Simulation summary

Compound, Method, Mean separation ⟨d⟩ between sulfur and its 4 closest neighbors [Å]
monoclinic Cu₂SnS₃, PBEsol, 2.342